| Crystal | Space group | System | Theory | Calculated Eg (direct) [eV] |
|---|---|---|---|---|
| InGa3N2Sb2 | Cm, no. 8 | (010) slab, film thickness 9.5 Å | HSE06 | 0.991 |